Calculated properties

## aqueous Si-O bond cleavage of Si(OH)3-OAl(OH)3⁻ (Al silicate cluster model) by OH⁻, extra explicit waters: 3, etchant: 1 M, mechanism: associative
ωB97M-V/SMD//B3LYP-D4 results
remark: this method missed its lab check; continuum solvation is poor at so high a charge; includes the metal's uptake of water; the metal may hold too few waters; forms with a further bridge, which can be much lower, were left out
Gibbs energy of the second intermediate relative to the separated reactants (adduct, 25 °C): 49.9 kJ/mol
Gibbs energy of the third transition state relative to the separated reactants (Si-O breaks, 25 °C): 62.6 kJ/mol